Computed values

compound & method & remark & reaction energy (each species adsorbed separately) [eV] \\
\hline
SiCl$_3$* → SiCl$_2$* + Cl* on Ru(0001) & r2SCAN+rVV10//rev-vdW-DF2 & not checked against measurements & -0.92 \\